Simulation summary

| Crystal | Symmetry | System | Method | Result |
|---|---|---|---|---|
| monoclinic ScSbS3 | P2_1/m, No. 11 | - | a fit to the RPA's screening (on r2SCAN's bands) | screening parameter μ 1.25 Å⁻¹ |
| rock-salt LaTe | Fm-3m | - | PBEsol | surface energy γ of the lowest-energy face in its most stable termination 0.47 J m-2; work function of the most stable termination of the lowest-energy surface 3.03 eV |
| alpha-Sc | - | (10-10) facet | r2SCAN | surface energy γ 1.3 J m-2 |
| cubic hafnium zirconium nitride Hf2ZrN4 | Fd-3m, No. 227 | - | r2SCAN | modulus of rigidity (G) 95 GPa; Young modulus 250 GPa |
| monoclinic strontium copper indium oxide Sr8Cu15InO16 | C2/m, No. 12 | - | HSE06 | computed Eg (with SOC) 1.86 eV; density 5.37 g/cm³; E_hull (compound itself excluded from the hull) 82 meV atom⁻¹ |
| monoclinic barium yttrium oxide Ba2Y2O5 | C2/m, No. 12 | point defect Cr_Y | r2SCAN, against HSE06's band edges | donor energy level below the bottom of the conduction band 1.84 eV; acceptor level above the VBM 3.26 eV; deepest defect energy level (above the VBM or below the CBM, whichever is closer) 1.84 eV |
| monoclinic In3SbS6 | P2_1/m, No. 11 | - | an optimally tuned hybrid with spin-orbit coupling | computed E_gap 2.4 eV |
| orthorhombic NaCN2H | Pbcm, No. 57 | - | r2SCAN | ΔHf -0.3 eV per atom |